CaFeZr2N4 (Cmcm) by r2SCAN → mean Bader charge (Ca) 1.50 e, mean Bader charge (Fe) 1.08 e, mean Bader charge (Zr) 2.21 e, mean Bader charge (N) -1.75 e
InAg2Ca2 (C2/c) by r2SCAN → mean Bader charge (Ca) 1.37 e, mean Bader charge (Ag) -0.96 e, mean Bader charge (In) -0.82 e
AuRu2Pa (P4/mmm) by r2SCAN → mean Bader charge (Pa) 1.54 e, mean Bader charge (Ru) -0.37 e, mean Bader charge (Au) -0.80 e
Fe2HfCeH6 (R-3m) by r2SCAN → mean Bader charge (Ce) 1.81 e, mean Bader charge (Hf) 1.74 e, mean Bader charge (Fe) -0.18 e, mean Bader charge (H) -0.53 e